First-principles data

Calculations on an isolated sheet of C (Fmmm, orthorhombic) (3 layers) with PBEsol yield a calculated electronic band gap of 0.00 eV. Experimentally, C (graphene, P6/mmm) has a band gap of 0.0 eV (monolayer).

With PET-OMat-S (machine-learned potential), we obtain for Al1 Co1 Ni1 Ru1 (F-43m, cubic) a Hill shear modulus of 64.73 GPa, an isotropic Young's modulus in the Voigt–Reuss–Hill (VRH) scheme of 174.2 GPa, a single-crystal elastic constant C11 of 215.9 GPa, a single-crystal elastic constant C12 of 174.3 GPa, a single-crystal elastic constant C44 of 131.8 GPa and a VRH Poisson's ratio of 0.346.

Calculations on the (11-20) surface plane of As3 B1 In2 (P3m1, trigonal) (6.1 Å film) with PBE+D3(BJ) yield an ionization potential (IP) of 4.54 eV.

Calculations on zinc-blende InP (F-43m) with PBE+D3(BJ) yield a ΔEf of -0.23 eV per atom. Measurements on it find a formation enthalpy of -88.7 kJ/mol (298 K).

Calculations on the (11-20) surface plane of CuPt-ordered InAs0.5Sb0.5 (6.7 Å film) with r²SCAN yield a mean nearest-neighbour (NN) spacing of 2.687 Å, a height difference between the highest and lowest nuclei in the film of 5.212 Å and a closest atom–atom distance of 2.615 Å.

Calculations on In4AlP3Sb2 (R3m) with LDA yield a calculated electronic band gap of 0.00 eV.

With PBE+D3(BJ), we obtain for an isolated sheet of rhombohedral Sb2Se3 (1 layer) a cleaving energy of 0.42 J m-2.

With PET-OMat-S (machine-learned potential), we obtain for a neutral vacant Cu site in Al5 Cu1 Mo1 W1 (Cmmm, orthorhombic) (under +1.5% of biaxial strain in the (110) plane (on the ordered crystal's own axes), 32-atom cell, from the pure elements) a defect formation energy of 1.35 eV.